Calculated properties

Formula & Symmetry & Method & Volume-normalised absorption cross-section of a small spherical particle in water over 400–700 nm [μm²/μm³] & Volume-normalised absorption cross-section of a small spherical particle in water over 700–1350 nm [μm²/μm³] \\
\hline
HfCr$_{2}$Al$_{5}$ & I4/mmm, No. 139 & DFT-r2SCAN & 12 & 4.1 \\